Ge4Te3Se, sheet by DFT-PBE => energy of mixing from GeSe and GeTe as such sheets 6.182 meV/atom